DFT results

formula; case; theory; remark; principal value of A(⁴⁷Ti) with the smallest magnitude [MHz]; intermediate-magnitude principal value of the ⁴⁷Ti hyperfine tensor [MHz]; largest-magnitude principal value of the ⁴⁷Ti hyperfine tensor [MHz]; core-polarization contribution to the ⁴⁷Ti isotropic hyperfine coupling [MHz]
AlN (aluminium nitride); Ti incorporated on the Al sublattice (TiAl), charge 0, spin 1/2, about Cs symmetry, nucleus: Ti with 4 N at 1.96 to 2.06 Å, part of the defect and with the most spin; HSE06; "transition-metal guests' couplings missed their lab check; much of the isotropic part may be the PAW potential's error; the orbital term is left out, and may be large"; 20.1; 20.5; 68.7; 55.9
Ge (germanium); Ti interstitial (Ti_i), at the measured lattice, charge +1, spin 3/2, about Td symmetry, nucleus: Ti with 10 Ge at 2.57 to 2.88 Å, part of the defect and with the most spin; HSE06; "transition-metal guests' couplings missed their lab check; much of the isotropic part may be the PAW potential's error; the orbital term is left out, and may be large"; 17.9; 17.9; 17.9; 30.8
cubic boron nitride; Ti incorporated on the B sublattice (TiB), charge -1, spin 1, about Td symmetry, nucleus: Ti with 4 N at 1.89 Å, part of the defect and with the most spin; HSE06; "transition-metal guests' couplings missed their lab check; much of the isotropic part may be the PAW potential's error; the orbital term is left out, and may be large"; 31.4; 31.4; 31.4; 47.1
rutile (titanium(IV) oxide); Pd incorporated on the Ti sublattice (PdTi), charge +1, spin 1/2, about C1 symmetry, nucleus: Ti with 6 O at 1.80 to 2.16 Å, 2.16 Å from the atom with the most spin; HSE06; "hardly checked against measurements for such a metal; a lower, rearranged state exists"; 2.34; 2.72; 2.96; -0.69